Simulation summary

compound, space group, system, method, remark, result
In4HgSeTeS, P2/m, 1 + 1 superlattice, PET-MAD-S 1.6 (machine-learned potential), -, polycrystalline shear modulus in the Voigt-Reuss-Hill approximation 20.28 GPa; isotropic Young's modulus in the Voigt–Reuss–Hill (VRH) scheme 53.08 GPa; Γ-point frequency of the computational cell's topmost phonon branch 154.4 cm⁻¹; Voigt-Reuss-Hill Poisson ratio ν_VRH 0.309; longitudinal wave velocity of the polycrystalline aggregate 3.198 km s⁻¹; v_t (polycrystal) 1.681 km s⁻¹
Ni2BC, #38, superlattice period 1 + 1, r2SCAN, -, ρ_calc 7.294 g/cm3; average nearest-neighbor distance ⟨d_NN⟩ 1.802 Å; a-axis length 2.757 Å; lattice constant b 3.283 Å; lattice constant c 7.054 Å; B–neighbour distance averaged over the 2 closest atoms 1.579 Å
Ag2SnAsS4, #1, -, PET-OMAD-S (machine-learned potential), -, Debye temperature Θ_D from the average sound velocity 233.3 K
2H-AgGaO2, -, -, MACE-MPA-0 (machine-learned potential), -, formation energy from the elements -1.4 eV/atom
MgCd2Al, Cmcm, -, PBEsol, -, formation energy from the elements 0.0 eV/atom
CdHgMg4S2Te3Se, #8, superlattice period 1 + 1, GLLB-SC, -, orientationally averaged effective hole mass (harmonic average) 0.342 m_e
K6OS2, #164, -, r2SCAN, doubtful, orientationally averaged effective hole mass (harmonic average) 2.065 m_e
FeNi2W, P4/mmm, -, EAM (force field), -, V/N 12 Å^3/atom